r²SCAN run on Ce-Ni-Cd compound CeNi4Cd (space group F-43m, No. 216), uniaxially strained by -0.75% along [001] finished: calculated energy band gap = 0.00 eV
PET-OMAD-S+D3(BJ) (machine-learned potential) run on indium gallium telluride InGaTe2 (space group P6_3mc, No. 186) finished: lowest ω_opt(Γ) (< 0 if imaginary) = 22.42 cm^-1
PBE+D3(BJ) run on BiScSe2Te (space group R3m, No. 160) finished: formation energy per atom = -0.90 eV/atom
PW91 run on Mn-Zn compound MnZn (space group Pm-3m, No. 221) (remark: not the ground state) finished: magnetic moment = 0.00 μB/atom